DFT results

r2SCAN on HSE06 geometries predicts that interstitial F next to Ti incorporated on the Hf sublattice (F_i–Ti_Hf) in monoclinic hafnium(IV) oxide (charge -2, spin 1/2, about C1 symmetry, nucleus: O with 1 Ti at 1.97 Å and 2 Hf at 2.05 to 2.08 Å, 1.97 Å from the atom with the most spin) has an e²qQ/h for ¹⁷O of -1.17 MHz and a spin density integrated over the atom's Voronoi cell of -0.005 electrons.